Computed values

Compound & System & Method & Remark & Result \\
\hline
film of YCo$_3$ on 4H-SiC(0001) & - & r2SCAN meta-GGA & - & specific interfacial energy 1.30 J m-2 \\
P63/mmc Ti2GaC(0001) on R-3m Pt2Te3(0001) & - & r2SCAN+rVV10 & - & W$_{sep}$ 2.39 J m-2; shortest nearest-neighbor distance across the interface 2.63 angstrom; work function of Ti$_2$GaC minus that of Pt$_2$Te$_3$ 0.14 eV \\
La$_{0.5}$Y$_{0.5}$Al$_{0.25}$Sc$_{0.75}$O$_3$/LaSc$_{0.75}$Y$_{0.25}$O$_3$ heterostructure on a (001) PbSn$_{0.5}$Ti$_{0.5}$O$_3$ substrate & - & a dielectric-dependent hybrid + spin-orbit coupling & - & barrier height for holes going from La$_{0.5}$Y$_{0.5}$Al$_{0.25}$Sc$_{0.75}$O$_3$ to LaSc$_{0.75}$Y$_{0.25}$O$_3$ -0.007 eV; theoretical bandgap of La$_{0.5}$Y$_{0.5}$Al$_{0.25}$Sc$_{0.75}$O$_3$ 6.349 eV; theoretical bandgap of LaSc$_{0.75}$Y$_{0.25}$O$_3$ 6.350 eV \\
a-Y$_2$O$_3$/SiGe & - & r2SCAN meta-GGA & a learned potential made the glass; this method failed its lab check & density of the insulating layer 4.997 g/cm³; insulator ε$_∞$ 3.810 \\
P-3m1 Ba$_3$MgNb$_2$O$_9$(11-20) with a Fd-3m Lu$_2$Ti$_2$O$_7$(110) overlayer & - & r2SCAN+rVV10 with HSE06 band edges & - & barrier height for holes going from Lu$_2$Ti$_2$O$_7$ to Ba$_3$MgNb$_2$O$_9$ -0.43 eV; barrier height for electrons going from Ba$_3$MgNb$_2$O$_9$ to Lu$_2$Ti$_2$O$_7$ -0.41 eV \\
film of NbAu$_2$ on GaN(000-1) & - & r2SCAN with HSE06 band edges & this method failed its lab check & φ$_{Bn}$ 1.33 eV; φ$_{Bp}$ 1.82 eV \\
Pt in place of Mo at the interface of MoSi2(001) on Si(110) & 1.59×10¹⁴ per cm² & HSE06 hybrid DFT & a lone dopant may differ; an idealized interface; the same calculation in r2SCAN failed its lab check & change in n-type Schottky barrier height (doped − undoped) 0.05 eV \\
a-Al$_2$O$_3$ covered by crystalline NbAlN$_2$, interfacial oxygen 7 nm⁻² & - & r2SCAN with HSE06 band edges & a learned potential made the glass; doubtful & φ$_{Bp}$ 3.353 eV \\
2D heterostructure PdS$_2$/GaSe & - & r2SCAN+rVV10 with HSE06 band edges & this method failed a lab check: barrier for holes & barrier height for holes going from GaSe to PdS$_2$ -0.134 eV \\
P6$_3$mc InN(11-20) covered by Im-3m Cs(110) & - & r2SCAN+rVV10 & - & shortest nearest-neighbor distance across the interface 2.82 angstrom; interface dipole (ID) -2.11 eV \\
Y3Si5 on Si(001), with segregated Pt & - & r2SCAN meta-GGA & - & specific interfacial energy 0.39 J m-2 \\
I4/mmm Ca4P2O(110) on I4mm BaSrTi2O6(110) [perovskite (100)] & - & r2SCAN+rVV10 with HSE06 band edges & - & barrier height for holes going from Ca$_4$P$_2$O to BaSrTi$_2$O$_6$ 2.80 eV; barrier height for electrons going from BaSrTi$_2$O$_6$ to Ca$_4$P$_2$O 1.53 eV \\